Re (rhenium) [P6_3/mmc], freestanding 1.05-nm-thick (10-11)-oriented thin film, 10 atomic layers, both faces Re-terminated and cut 0.35 Å above the next layer by r²SCAN -> density of states at the Fermi level 0.826 states/(eV atom)
Ni-Al compound Ni2Al3 [P-3m1], isolated [2-1-10] nanowire with a diameter of 1.08 nm, made, 27 atoms per repeat, as Al16Ni11 by PBEsol on rescaled r2SCAN geometries -> density of states at the Fermi level 0.521 states/(eV atom)
W2N (ditungsten nitride) [I4_1/amd], freestanding 1.18-nm-thick (001)-oriented thin film, 18 atomic layers, both faces W-terminated and cut 0.14 Å above the next N layer by RPBE on rescaled r2SCAN geometries -> density of states at the Fermi level 0.626 states/(eV atom)
CuAl2 (copper dialuminide) [I4/mcm], freestanding 0.8-nm-thick (100)-oriented thin film, 8 atomic layers, both faces Al-terminated and cut 1.09 Å above the next Al layer, with 3.5 Cl atoms/nm² adsorbed in an ordered layer on the top face by PBEsol on rescaled r2SCAN geometries -> density of states at the Fermi level (per atom of the conductor) 0.346 states/(eV atom)
Ru (ruthenium) [P6_3/mmc], randomly distributed substitutional Cu on Ru sites, 12.0 per 100 lattice sites by LDA on PBEsol geometries -> density of states at the Fermi level 0.86 states/(eV atom)
Al (aluminum) [Fm-3m], randomly distributed substitutional W on Al sites, 5.8 per 100 lattice sites by LDA on PBEsol geometries -> density of states at the Fermi level 0.41 states/(eV atom)
amorphous phase of Ta54Ti36N10, melt-quenched by PBEsol (remark: a learned potential made the glass) -> density of states at the Fermi level 0.96 states/(eV atom)
amorphous Mo48N12O40, melt-quenched by PBEsol (remark: a learned potential made the glass) -> density of states at the Fermi level 0.44 states/(eV atom)
Ni3Si [Pm-3m], randomly placed Ni atoms on Si sites, 5.8 per 100 lattice sites, or 23% of the Si sites, begun with parallel moments by r2SCAN on PBEsol geometries (remark: this functional tends to overestimate metals' moments) -> density of states at the Fermi level 0.84 states/(eV atom)
Pt2Si (diplatinum silicide) [I4/mmm], isolated [001] nanowire with a diameter of 0.45 nm, made, 6 atoms per repeat, as Pt4Si2 by PBEsol + non-self-consistent spin-orbit coupling on rescaled r2SCAN geometries (remark: partly reconstructed from the ideal cut) -> density of states at the Fermi level (broadened, with the Fermi level inside its gap) 0.568 states/(eV atom)
TaP (tantalum phosphide) [I4_1md], freestanding 2.85-nm-thick (001)-oriented thin film, 20 atomic layers, unlike faces with the top one Ta-terminated by PBEsol on rescaled r2SCAN geometries (remark: functionals differ widely on its moments) -> density of states at the Fermi level 0.295 states/(eV atom)
amorphous phase of Ta45Si30C25, melt-quenched by PBEsol (remark: some light atoms bonded to each other; a learned potential made the glass) -> density of states at the Fermi level 0.38 states/(eV atom)